{"compound": "gas-phase dissociation GaEtCl2 → GaEtCl + Cl", "method": "r2SCAN-D4//ωB97X-D3(BJ)", "remark": "not checked against measurements", "bond dissociation energy at 0 K [eV]": 4.32}
{"compound": "amorphous 3:2:1 indium-gallium-zinc oxide", "system": "O atom (bonded to 2 In and 2 Ga; 3.76 Å from the defect) at interstitial H (charge +1; as a hydroxyl; nearest metals In at 2.6 Å, Ga at 2.6 Å, In at 2.8 Å, In at 3.1 Å and In at 3.1 Å)", "method": "LAK on r2SCAN geometries", "remark": "such values missed their lab check; a learned potential made the glass; includes a lasting rearrangement of the glass", "quadrupole coupling C_Q of ¹⁷O [MHz]": 1.88}
{"compound": "amorphous form of InGaZnO4", "system": "O atom (bonded to 2 Ga and 1 Zn; 3.92 Å from the defect) at an O vacancy (charge +2; the missing O was bonded to 2 In and 1 Ga; nearest metals In at 2.3 Å, Ga at 2.9 Å, In at 3.0 Å, Ga at 3.7 Å and Ga at 3.8 Å)", "method": "HSE06 on r2SCAN geometries", "remark": "such values missed their lab check; a learned potential made the glass", "quadrupole coupling C_Q of ¹⁷O [MHz]": 5.74}
{"compound": "reaction Mo(C6H6)2* → Mo(cyclo[CCHCHCHCHCH])(C6H6)* + H* on Mo(110) precovered with 1.1 C6H6 per nm²", "system": "1.75 nm² cell", "method": "rev-vdW-DF2", "remark": "this method missed its lab check on clean surfaces' barriers", "activation barrier from the adsorbed reactant [eV]": 0.75, "energy of the transition state less that on the clean surface, both relative to the gas [eV]": 0.37}
{"compound": "t-phase ZrO2 (space group P42/nmc) with 12.5 cation% Si", "system": "stress-free, one quasi-random Zr28Si4O64 cell", "method": "DFT-PBEsol", "remark": "the same calculation in r2SCAN+rVV10 missed its lab check; the monoclinic phase is strongly distorted; a more distorted form of the stress-free monoclinic phase is lower; the tetragonal cell is distorted, and is tetragonal only on average", "energy relative to the monoclinic phase [meV per formula unit]": -49.2}
{"compound": "Ru (0001), bare", "system": "bis(ethylcyclopentadienyl)ruthenium adsorbed on a full inhibitor layer of butylamine (bound by BuNH2 → C4H10N* + ½ H2; 2.5 per nm²), less one molecule per cell,, 1.57 nm² cell, gas at 10 Pa", "method": "transition-state theory on rev-vdW-DF2//r2SCAN+rVV10", "remark": "not checked against measurements; with estimated vibrations", "log10 of the equilibrium fractional coverage by the intact molecule, ignoring reactions (250 °C)": -0.8}
{"compound": "H2O on α-cristobalite SiO2 (101) with 4.9 Si-H groups per square nanometre", "system": "coverage 0.61 per nm², intact", "method": "RPA@PBEsol//r2SCAN+rVV10", "remark": "not checked against measurements", "adsorption energy (negative if bound) [eV]": -0.17}
{"compound": "gaseous WF3Cl2", "system": "name: dichlorotrifluorotungsten", "method": "ωB97X-D3(BJ)", "zero-point energy [eV]": 0.261, "lowest harmonic wavenumber [cm-1]": 105, "highest harmonic wavenumber [cm-1]": 737}